DD-PBE0 on HSE06 geometries run on monoclinic zirconium dioxide, lanthanum–aluminum complex (La_Zr–Al_Zr), charge -1, spin 1/2, about C1 symmetry, nucleus: Zr with 7 O at 2.02 to 2.34 Å, 3.62 Å from the atom with the most spin (remark: this charge is never the stable one; the isotropic part lacks core polarization) finished: ⁹¹Zr anisotropic hyperfine coupling constant b (A∥ = a + 2b) = -0.96 MHz
DFT-HSE06 run on ordered Hf0.5Zr0.5O2 (space group No. 7), vacancy–tungsten complex (V_O–W_Hf), polar orthorhombic phase, Hf and Zr in alternate (001) planes, charge 0, spin 1, on the O site with 2 Hf and 2 Zr at a mean 2.19 Å, about C1 symmetry, nucleus: Zr with 6 O at 2.07 to 2.21 Å, 3.33 Å from the atom with the most spin (remark: hardly checked against measurements for such a metal; the isotropic part lacks core polarization) finished: ⁹¹Zr anisotropic hyperfine coupling constant b (A∥ = a + 2b) = 1.26 MHz